CaRu2C2 [Fddd] was studied in r²SCAN, where its average interband dielectric loss factor ε″ over the 800–2500 nm band equals 20. Within r²SCAN, UAsSe [P4/nmm, no. 129] is found to have an average interband dielectric loss factor ε″ over the 800–2500 nm band of 21. Y2MoRu5B2 [P4/mbm, no. 127] was studied in r²SCAN, where its average interband dielectric loss factor ε″ over the 800–2500 nm band equals 31. Zr10Sn3Sb3 [P-62m, no. 189] was studied in r²SCAN, where its average interband dielectric loss factor ε″ over the 800–2500 nm band equals 32. Within r2SCAN+rVV10, ordered Sn2.5Ge0.5Sb2 [I4/mmm, no. 139] is found to have an average interband dielectric loss factor ε″ over the 800–2500 nm band of 58. LaPdAl3 [I-4m2, no. 119] was studied in r²SCAN, where its average interband dielectric loss factor ε″ over the 800–2500 nm band equals 28. Nb4InGeC2 [P-6m2, no. 187] was studied in r²SCAN, where its average interband dielectric loss factor ε″ over the 800–2500 nm band equals 37. Within r²SCAN, Hf3Ga5 [Cmcm] is found to have an average interband dielectric loss factor ε″ over the 800–2500 nm band of 32. Within r²SCAN, Y2NiRu [Amm2, no. 38] is found to have an average interband dielectric loss factor ε″ over the 800–2500 nm band of 43. Within r²SCAN, CrNi2Pd [P4/mmm, no. 123] is found to have an average interband dielectric loss factor ε″ over the 800–2500 nm band of 42. Within r²SCAN, Ce2ONSe [P3m1, no. 156] is found to have an average interband dielectric loss factor ε″ over the 800–2500 nm band of 1.6. Within r²SCAN, Ru2RhPt6 [C2/m] is found to have an average interband dielectric loss factor ε″ over the 800–2500 nm band of 102. Within r²SCAN, Sr2Ru2As2N [C2/m, no. 12] is found to have an average interband dielectric loss factor ε″ over the 800–2500 nm band of 21. BaAg2Au9 [R-3m] was studied in r²SCAN, where its average interband dielectric loss factor ε″ over the 800–2500 nm band equals 27. MoIrGa [I4mm, no. 107] was studied in r²SCAN, where its average interband dielectric loss factor ε″ over the 800–2500 nm band equals 26. Ta2Pd9Cu [P4/mmm, no. 123] was studied in r²SCAN, where its average interband dielectric loss factor ε″ over the 800–2500 nm band equals 28.